compound	symmetry	method	density of states within about 0.2 eV of the Fermi level [states/eV per atom]	spin polarisation near the Fermi level [%]	largest spin moment on one atom [μB]
MoCo7	Pmmm	r²SCAN	0.759	-34.98	1.964